First-principles data

Zr-Ni compound Zr₃Ni in P4/mmm, tetragonal
functional: GGA-PBEsol
second-order elastic constant C13: 95.27 GPa
second-order elastic constant C33: 153.4 GPa
second-order elastic constant C44: 58.70 GPa
intraband plasma frequency ωp (isotropic average): 4.285 eV
unscreened plasma energy in the basal plane: 4.353 eV
ħω_p,c: 4.147 eV